Calculated properties

Compound, Symmetry, System, Theory, Theoretical largest energy gap near the Fermi level [eV], Theoretical electronic gap between occupied and empty levels [eV]
Cd5ZnS2Te4, P1, "neutral O interstitial, 24-atom cell", HSE06 hybrid DFT, 1.492, 1.492